Calculated properties

Al₂B₂N₂AsP (Pmm2, No. 25) by r2SCAN+rVV10 (remark: doubtful: it includes the strain energy of another functional's geometry) -> energy of mixing from AlBNAs and AlBNP in the P-6m2 structure -4.455 meV/atom
Al₄B₄N₄AsP₃ (P-6m2, No. 187) by r2SCAN+rVV10 (remark: doubtful: it includes the strain energy of another functional's geometry) -> energy of mixing from AlBNAs and AlBNP in the P-6m2 structure -3.315 meV/atom